compound & system & method & remark & result \\
\hline
a free-standing (001) film of 6 cation layers cut from tetragonal (P42/nmc) ZrO2 & indexed on a 3.6 × 3.6 × 5.2 Å cell, with 1 H2O taken up on each face per 26 Å² cell & HSE06 on r²SCAN+rVV10 geometries & the same calculation in r2SCAN+rVV10 missed its lab check; the film left that phase as it relaxed, and what it became depends on the search & adsorption energy per H2O relative to the bare film (negative if favorable) -1.660 eV \\
a free-standing (001) film of 6 cation layers cut from polar orthorhombic (Pca21) Hf0.5Zr0.5O2 & polar axis c, Hf and Zr in alternate planes, with 2 × (O replaced by NH) on each face per 26 Å² cell, faces named by its polarization as cut & LDA on r²SCAN+rVV10 geometries & not checked against measurements; the film left that phase as it relaxed, and what it became depends on the search; rough, as the bare film leaves this phase & E_sub per O replaced by NH (referenced to the clean slab, NH3 consumed, H2O formed, negative if favored) 0.779 eV \\
a free-standing (001) film of 2 cation layers cut from polar orthorhombic (Pca21) HfO2 & polar axis c, with 2 × (O replaced by 2 F) on each face per 26 Å² cell, faces named by its polarization as cut & PBEsol on r²SCAN+rVV10 geometries & not checked against measurements; the film left that phase as it relaxed, and what it became depends on the search; rough, as the bare film leaves this phase & surface reaction energy for HF on the bare film, per O swapped for 2 F with H2O eliminated (negative if downhill) -2.226 eV \\